First-principles data

crystal, symmetry, functional, conduction-band effective mass [mₑ]
ordered Rb2K0.5Na0.5Bi, P-6m2, r²SCAN+rVV10, 0.11
BiAlTeO6, P-31c, r²SCAN, 0.52
double perovskite Ca2GaNbO6, -, r²SCAN, 3.10
ordered Hg0.2Cd0.8S, R3m, r²SCAN+rVV10, 0.13
Sn2SeI2, R-3m, r²SCAN+rVV10, 0.29
K4OF2, Pbam, r²SCAN, 0.53
CsTaH2Cl8, P-1, r²SCAN+rVV10, 4.40
Na2MnThSe4, P2/m, r²SCAN+rVV10, 0.85
Ba3In2Sb4, Pnnm, r²SCAN+rVV10, 0.13
IrAsS, Pca2_1, r²SCAN, 0.68
weberite-type Ag2NiCrF7, Imma, r²SCAN+U, 2.40
Bi2CuScS5, Cmc2_1, r²SCAN, 0.40